{"formula": "ferroelectric orthorhombic HfO2", "case": "(Mg_Hf + Ta_Hf) complex", "xc": "hybrid DFT (HSE06)", "remark": "some electrons of Mg_Hf–Ta_Hf(-7) may be the host's own; Mg_Hf–Ta_Hf(-7) may not be converged; some electrons of Ta_Hf(-5) may be the host's own; Ta_Hf(-5) may not be converged", "binding energy (positive if they attract) (Fermi level at the conduction band's bottom) [eV]": -1.38}